Q: What does HSE06 give for a substitutional Sc impurity at the Mg site in B1 magnesium monoxide (charge 0, spin 1/2, about D4h symmetry, nucleus: O with 5 Mg at 2.08 to 2.13 Å and 1 Sc at 2.14 Å, 2.14 Å from the atom with the most spin, mean of 2 alike)?
A: The smallest-magnitude principal value of the ¹⁷O hyperfine tensor is 0.64 MHz, the ¹⁷O principal hyperfine coupling constant (middle by magnitude) is 2.15 MHz, the principal component of A(¹⁷O) with the largest absolute value is 2.15 MHz and the core-polarization contribution to the ¹⁷O isotropic hyperfine coupling constant is -0.92 MHz.

Task: estimate the HSE06 result for Pb on Hf's site in monoclinic HfO2 (P21/c) (charge -1, spin 1/2, about C1 symmetry, nucleus: O with 2 Hf at 2.02 to 2.04 Å and 1 Pb at 2.29 Å, 2.29 Å from the atom with the most spin) (remark: this charge is never the stable one).
Answer: smallest-magnitude principal value of the ¹⁷O hyperfine tensor -13.2 MHz, ¹⁷O principal hyperfine coupling constant (middle by magnitude) -13.4 MHz, principal component of A(¹⁷O) with the largest absolute value -43.9 MHz and core-polarization contribution to the ¹⁷O isotropic hyperfine coupling constant 8.27 MHz

Task: estimate the HSE06 result for the complex formed by a substitutional C impurity at the O site and a substitutional La impurity at the Al site in sapphire (aluminum(III) oxide) (charge +1, spin 1/2, about C1 symmetry, nucleus: O with 4 Al at 1.83 to 1.97 Å, 2.6 Å from the atom with the most spin) (remark: this charge is never the stable one).
Answer: smallest-magnitude principal value of the ¹⁷O hyperfine tensor -17.1 MHz, ¹⁷O principal hyperfine coupling constant (middle by magnitude) -17.2 MHz, principal component of A(¹⁷O) with the largest absolute value -38.2 MHz and core-polarization contribution to the ¹⁷O isotropic hyperfine coupling constant 5.30 MHz

Q: What does HSE06 give for the complex formed by a substitutional Ge impurity at the Zr site and a vacancy on the O sublattice in monoclinic zirconium(IV) oxide (P2₁/c) (charge +1, spin 1/2, on the O site with 3 Zr at a mean 2.09 Å, about C1 symmetry, nucleus: O with 1 Ge at 2.09 Å and 3 Zr at 2.15 to 2.29 Å, 2.09 Å from the atom with the most spin) (remark: this charge is never the stable one)?
A: The smallest-magnitude principal value of the ¹⁷O hyperfine tensor is -60.3 MHz, the ¹⁷O principal hyperfine coupling constant (middle by magnitude) is -60.7 MHz, the principal component of A(¹⁷O) with the largest absolute value is -108 MHz and the core-polarization contribution to the ¹⁷O isotropic hyperfine coupling constant is 12.3 MHz.

Task: estimate the HSE06 result for Si on Hf's site next to interstitial H in HfSiO4 (I41/amd) (charge 0, spin 1/2, about C1 symmetry, nucleus: O with 1 Si at 1.61 Å and 1 Hf at 2.05 Å, 2.47 Å from the atom with the most spin) (remark: this charge is never the stable one).
Answer: smallest-magnitude principal value of the ¹⁷O hyperfine tensor -20.3 MHz, ¹⁷O principal hyperfine coupling constant (middle by magnitude) -20.4 MHz, principal component of A(¹⁷O) with the largest absolute value -38.9 MHz and core-polarization contribution to the ¹⁷O isotropic hyperfine coupling constant 4.51 MHz

Task: estimate the HSE06 result for the complex formed by a substitutional La impurity at the Zr site and a substitutional Sc impurity at the Hf site in ordered Hf₀.₅Zr₀.₅O₂ (Pc) (polar orthorhombic phase, Hf and Zr in alternate (001) planes, charge -1, spin 1/2, about C1 symmetry, nucleus: O with 1 O at 2.09 Å, 1 Hf at 2.16 Å, 2 Zr at 2.18 to 2.23 Å and 1 Sc at 2.40 Å, 2.09 Å from the atom with the most spin) (remark: this charge is never the stable one).
Answer: smallest-magnitude principal value of the ¹⁷O hyperfine tensor -12.4 MHz, ¹⁷O principal hyperfine coupling constant (middle by magnitude) -12.9 MHz, principal component of A(¹⁷O) with the largest absolute value -203 MHz and core-polarization contribution to the ¹⁷O isotropic hyperfine coupling constant 54.4 MHz

Q: What does HSE06 give for Al on Si's site next to Sn on Si's site in alpha-quartz SiO2 (P3221) (charge +1, spin 1, about C1 symmetry, nucleus: O with 2 Si at 1.59 to 1.64 Å, 4.72 Å from the atom with the most spin) (remark: HSE06, which gave the structure, may spread the hole too far)?
A: The smallest-magnitude principal value of the ¹⁷O hyperfine tensor is 1.04 MHz, the ¹⁷O principal hyperfine coupling constant (middle by magnitude) is 1.16 MHz, the principal component of A(¹⁷O) with the largest absolute value is -22.2 MHz and the core-polarization contribution to the ¹⁷O isotropic hyperfine coupling constant is 6.34 MHz.

Q: What does HSE06 give for the complex formed by a substitutional Fe impurity at the Ga site and a substitutional Ge impurity at the Ga site in beta-gallium sesquioxide (charge 0, spin 2, on the Ga site with 4 O at a mean 1.84 Å and the Ga site with 6 O at a mean 2.00 Å, about C1 symmetry, nucleus: O with 3 Ga at 1.85 to 2.06 Å and 1 Fe at 2.09 Å, 2.09 Å from the atom with the most spin, mean of 2 alike)?
A: The smallest-magnitude principal value of the ¹⁷O hyperfine tensor is -7.46 MHz, the ¹⁷O principal hyperfine coupling constant (middle by magnitude) is -7.79 MHz, the principal component of A(¹⁷O) with the largest absolute value is -13.0 MHz and the core-polarization contribution to the ¹⁷O isotropic hyperfine coupling constant is 1.00 MHz.

Q: What does HSE06 give for Zr on La's site next to interstitial O in hexagonal La2O3 (P-3m1) (charge +2, spin 1/2, about C1 symmetry, nucleus: O with 4 La at 2.37 to 2.40 Å, 2.76 Å from the atom with the most spin)?
A: The smallest-magnitude principal value of the ¹⁷O hyperfine tensor is 0.26 MHz, the ¹⁷O principal hyperfine coupling constant (middle by magnitude) is 0.34 MHz, the principal component of A(¹⁷O) with the largest absolute value is -18.0 MHz and the core-polarization contribution to the ¹⁷O isotropic hyperfine coupling constant is 5.13 MHz.

Q: What does HSE06 give for a substitutional Rh impurity at the Ge site in rutile germanium(IV) oxide (charge +1, spin 1, about D2h symmetry, nucleus: O with 2 Ge at 1.89 to 1.95 Å and 1 Rh at 1.91 Å, 1.91 Å from the atom with the most spin, mean of 4 alike)?
A: The smallest-magnitude principal value of the ¹⁷O hyperfine tensor is 5.38 MHz, the ¹⁷O principal hyperfine coupling constant (middle by magnitude) is 6.44 MHz, the principal component of A(¹⁷O) with the largest absolute value is -36.1 MHz and the core-polarization contribution to the ¹⁷O isotropic hyperfine coupling constant is 11.1 MHz.